Simulation summary

[DFT-r2SCAN] Y2Au3Zn4Ga (P-4m2): DOS(E_F) = 0.44 per eV per atom
[DFT-r2SCAN] Au4Pd4Mn (I4/mmm): C_abs/V of a small sphere in water (400–700 nm) = 18 μm²/μm³, C_abs/V of a small sphere in water (700–1350 nm) = 5.5 μm²/μm³
[DFT-r2SCAN] ordered RhGa0.2Al0.8 (P4/mmm): volume = 13.3 Å³ per atom
[r2SCAN+rVV10 shifted to the HSE06 gap] C3H9Br3P2 (P2_1/c): direct optical absorption onset E_onset at 1 μm⁻¹ = 3.49 eV, calculated absorption onset relative to the band gap = 0.03 eV, direct optical absorption onset E_onset at 10 μm⁻¹ = 3.64 eV, 589 nm absorption coefficient due to k-conserving transitions = 0.00 per μm, limiting efficiency of a 0.5-micrometre-thick solar cell based on the direct absorption spectrum = 1.3 %
[r2SCAN+rVV10] Sr6As2PN (P2_1/c): principal EFG component V_zz at the As site = -3.64 ×10²¹ V/m², asymmetry parameter η of the As EFG tensor = 0.28, absolute value of eQV_zz/h at the arsenic nucleus = 27.4 MHz, highest nuclear quadrupole resonance frequency of arsenic = 13.9 MHz, principal EFG component V_zz at the P site = 2.25 ×10²¹ V/m², asymmetry parameter η of the P EFG tensor = 0.68
[r2SCAN+rVV10] C4H10Cl4MoO2 (Cc): net magnetization = 0.10 μB/atom
[DFT-r2SCAN] VSc3C3 (Cmcm): volume = 13.8 Å³ per atom
[r2SCAN+rVV10] RuCu2KBr8 (P-1): E_form = -0.64 eV atom⁻¹
[DFT-r2SCAN] Zn2YGe2 (Cmcm): real part of the dielectric function at 633 nm = 3.8, ε_2 at 633 nm = 26
[r2SCAN+rVV10] BiPdSr (P6_3/mmc): DOS(E_F) = 0.90 per eV per atom
[DFT-r2SCAN] RhY2Sb (P2_1/m): C11 = 140 GPa, C12 = 63.0 GPa, C13 = 42.6 GPa, C22 = 135 GPa, C23 = 82.7 GPa, C33 = 109 GPa
[DFT-HSE06] Fr2TeO2F4 (C2/m): calculated smallest direct gap = 4.93 eV, calculated band-gap energy (incl. SOC) = 4.89 eV, calculated direct gap E_g,dir with spin-orbit coupling included = 4.89 eV